Simulation summary

| Formula | System | Functional | Remark | Result |
|---|---|---|---|---|
| Si vacancy with added 3 H near the interface of pseudomorphic Si0.5Ge0.5 on Si(001) | 3.4 Å into the Si from interface 1 | DFT (r2SCAN) | one site in one model; not checked against measurements | binding energy (positive if bound) relative to 3 free H atoms (charge +1 before and after) 9.06 eV; binding energy (positive if bound) relative to 3 free H atoms (charge 0 before and after) 9.13 eV; binding energy (positive if bound) relative to 3 free H atoms (Fermi level at the VBM of Si0.5Ge0.5) 9.13 eV; binding energy (positive if bound) relative to 3 free H atoms (Fermi level at mid-gap of Si0.5Ge0.5) 8.89 eV; binding energy (positive if bound) relative to 3 free H atoms (Fermi level at the CBM of Si0.5Ge0.5) 8.65 eV |
| Ga vacancy with added 3 H near the interface of amorphous Al2O3 on amorphous InGaZnO4 | 2.2 Å into the amorphous InGaZnO4 from interface 1 | hybrid DFT (HSE06) | one site in one model; includes a wider rearrangement of the stack; the passivant doesn't stay bonded at the defect; the defect moves or rebonds away from this site; its depth differs with its charge; not checked against measurements | binding energy (positive if bound) relative to 3 free H atoms (charge 0 before and after) 13.10 eV |